## Si(110), with one H on each top Si atom, reaction Si-H* + MoCl5 → Si-MoCl4* + HCl, 1.25 nm² cell
r²SCAN+rVV10 results
remark: this method missed its lab check on barriers; a spin crossing wasn't calculated
ΔE‡ (from the adsorbed state): 1.03 eV
energy of the transition state with respect to the separated reactants: 0.54 eV

## TiN(111), with a full layer of O in the places of the next N, and H on one O in three, carrying the product of Ru(chd)(CO)3 → Ru(chd)(CO)2* + CO, reaction Ru(chd)(CO)2* + H2 → RuH(CO)2(chd·H)* (and then RuC8H10O2 leaves to the gas), 0.93 nm² cell
r²SCAN+rVV10 results
remark: not checked against measurements; a higher saddle may lie on the way; an unconfirmed saddle
ΔE‡ (from the adsorbed state): 0.59 eV
energy of the transition state with respect to the separated reactants: 0.47 eV

## amorphous Si3N4 with 4.3 NH2 and 4.3 NH per nm², carrying the product of N-H* + Ru(cymene)(chd) → N-Ru(cymene)(chd·H)*, reaction Ru(cymene)(chd·H)* + H2 → Ru(chd·H)(H2)* + cymene (with the co-reactant's H-H bond parted), slab cell with a surface area of 1.16 nm²
r²SCAN+rVV10 results
remark: not checked against measurements; a lower path may exist; crowded by its periodic images; its edge-sharing tetrahedra may be unusually reactive; one patch of a glass that a learned potential made; the reference surface relaxed to a lower form; the saddle covers only part of the step; the slab has a lower form; the surface rearranged as it relaxed
ΔE‡ (from the adsorbed state): 0.80 eV
energy of the transition state with respect to the separated reactants: 0.69 eV

## amorphous Al2O3 with 7.2 F per nm², reaction Ru(EtCp)2 → Ru(EtCp)* + EtCp* (Ru(EtCp)2 = bis(ethylcyclopentadienyl)ruthenium), 1.11 nm² cell
optB88-vdW//r²SCAN+rVV10 results
remark: r2SCAN+rVV10 missed its lab check on barriers; an unconfirmed saddle; crowded by its periodic images; one patch of a glass that a learned potential made; the saddle may be that of another motion; the slab has a lower form
ΔE‡ (from the adsorbed state): 3.24 eV
energy of the transition state with respect to the separated reactants: 1.84 eV